Calculated properties

| Compound | Symmetry | Case | Theory | Work function Φ [eV] |
|---|---|---|---|---|
| PtAu5Ag4 | #123 | (110) facet, 8.1-Å-thick slab | N12 | 4.43 |